First-principles data

BiGa2Sb [Pmm2, #25] was studied in DFT (r2SCAN), where its relative energy taking the P-4m2 atomic ordering with 17% unlike-species pairs as zero equals 1.055 meV/atom.